Simulation summary

DFT-r2SCAN predicts that MnFe$_{2}$Pt$_{2}$Pd$_{5}$ in P4/mmm (in the unit cell of MnFe$_{2}$Pt$_{2}$Ni$_{5}$) has a net magnetization of 1.18 μ_B/atom.